First-principles data

[ωB97M-V/SMD//B3LYP-D4] wet-etch reaction in which aqueous HF2⁻ breaks the Si-Si bond of silicon modeled as a Si(OH)3-Si(SiH3)3 cluster, 3 added explicit waters, c(etchant) = 1 mol/L, along the associative path (remark: this method missed its lab check): Eel(product complex) − Eel(separated reactants) = -163.4 kJ/mol
[DD-PBE0 on HSE06 geometries] baddeleyite (ZrO2), F_O–F_i center, charge -1, spin 1/2, on the O site with 3 Zr at a mean 2.09 Å, about C1 symmetry, nucleus: Zr with 7 O at 2.05 to 2.21 Å, 4.08 Å from the atom with the most spin (remark: not checked against measurements): CQ(⁹¹Zr) = -22.9 MHz
[RPBE//rev-vdW-DF2] the reaction Pt(CH3)3Cp(g) + 8 H2O(g) → Pt(s) + 8 CO(g) + 15 H2(g) (remark: this method missed its lab check, putting depositions too far uphill): reaction energy (electronic) = 11.67 eV, reaction free energy ΔG(T = 200 °C, pi = 1 bar for each gas) = 0.13 eV, reaction free energy ΔG(T = 300 °C, pi = 1 bar for each gas) = -1.63 eV, reaction free energy ΔG(T = 400 °C, pi = 1 bar for each gas) = -3.41 eV
[PBEsol ΔSCF on HSE06 geometries] Si3N4 layer on the (001) surface of silicon, Si atom (bonded to 1 H at 1.48 Å, 2 N at 1.73 to 1.75 Å and 1 Si at 2.41 Å; bonded to the added H; 0.2 Å into the amorphous Si3N4 from the interface) at interstitial H (charge -1; 0.8 Å into the Si from the interface) in a stack (remark: atoms' shifts narrowly missed their lab check; one small model of the interface; the frozen core made Si's shifts 12% too large in test molecules; includes this model's interface dipole): Si 2p core-level shift relative to the mean binding energy inside defect-free Si = 0.56 eV, ΔE_init(Si 2p) relative to the mean binding energy inside the defect-free Si = -0.11 eV, ΔBE(Si 2p), final-state term, w.r.t. mean line inside defect-free Si = 0.67 eV
[a collision-limit estimate on r²SCAN-D4//PBE0-D3(BJ)] gas-phase reaction ZnCpMe → ZnMe + Cp (remark: not checked against measurements): log10(k∞,max/s⁻¹) at 200 °C = -12.4, log10(k∞,max/s⁻¹) at 300 °C = -6.9, log10(k∞,max/s⁻¹) at 400 °C = -3.0
[optB86b-vdW on r²SCAN geometries] IrSi (Pnma), Be_Si center, element-rich limits at μi = μi(pure element) or where a vacancy formation energy reaches zero, other compounds neglected (remark: not checked against measurements): Be impurity formation energy in the Ir-rich limit, referenced to bulk Be = -0.15 eV, Be impurity formation energy in the Si-rich limit, referenced to bulk Be = 1.14 eV
[DFT (r2SCAN)] baddeleyite-type HfO2, Mg_Hf–Nb_Hf center, charge-state-specific ground-state geometry (remark: the pair may not be bound; not checked against measurements): V_rel (q = -3, EF = VBM) = 6.7 Å³, ΔV_rel (q = -3, EF = EC) = 4.1 Å³
[r²SCAN+rVV10//rev-vdW-DF2] reaction Ni(EtCp)* + H* → Ni* + EtCpH* on Al-terminated NiAl(100), EtCpH: 1-ethylcyclopentadiene (remark: the same calculation in rev-vdW-DF2 missed its lab check; the saddle is only one stage's, and another may be higher; DFT didn't follow the whole path; the saddle is mainly another motion than the bond's breaking): reaction barrier referenced to the separately adsorbed reactants = 2.17 eV
[r²SCAN+rVV10] adsorbate-free Cu2O(111), etch step CH2F2(g) → CH2F (on 1 Cu) + F (on 1 Cu), with the surface's Cu-Cu and Cu-Cu formed (CH2F2 breaking its C-F bond), 1.24 nm² supercell (remark: not checked against measurements; the surface is metastable, as it has a lower form): energy of adsorption before reaction (negative = favourable) = -0.41 eV, reaction energy ΔEr (product relative to isolated reactants) = -0.16 eV
[LAK with a full core hole on r²SCAN geometries] amorphous indium gallium zinc oxide with an atomic ratio of In:Ga:Zn = 1:4:1, O atom (neighbours Ga at 1.80 Å (which has 4 O), Zn at 1.91 Å (4 O), In at 2.39 Å (5 O)), pristine, quenched model 8, 1 eV broadening, energies calibrated against the measured ZnO peak (remark: such values missed their lab check; a learned potential made the glass): position of the 5th of 5 absorption peaks at the O K edge = 545.4 eV
[HSE06 (relaxed in HSE06)] F_O in amorphous In-Ga-Zn-O (In:Ga:Zn = 1:3:6), O site with Ga–O = 1.93 Å and Zn–O = 1.96, 1.99, 2.05 Å before defect formation (remark: a learned potential made the glass; not checked against measurements; one site in one model; one of its charges may have a lower form; includes a lasting rearrangement of the glass): (1−/1+) defect level below the bottom of the conduction band = -1.05 eV
[HSE06 on r²SCAN+rVV10 geometries] tetragonal (P42/nmc) phase of Hf0.5Zr0.5O2 doped with Lu on 6.25% of cation sites, with 1.56% of the O sites vacant for charge compensation, lattice-matched to the polar phase's (111) plane under 0% biaxial strain, own minimum-energy orientation, cation disorder from a single Hf15Zr15Lu2O63 SQS (remark: the same calculation in r2SCAN+rVV10 missed its lab check): total energy relative to the ferroelectric orthorhombic (Pca2_1) film = 28.5 meV per formula unit